First-principles data

In experiments on unstrained SiO2 (quartz, P3121), the band gap is 9.0 eV (approximate).
Task: estimate the GW (G0W0 from PBE) result for low quartz (silica) (+2.25% biaxial strain in the (0001) plane).
Answer: calculated band gap 8.7 eV

Task: estimate the revPBE result for double perovskite OsCaBa2O6 (+0.75% biaxial strain in the (111) plane).
Answer: calculated band gap 0.0 eV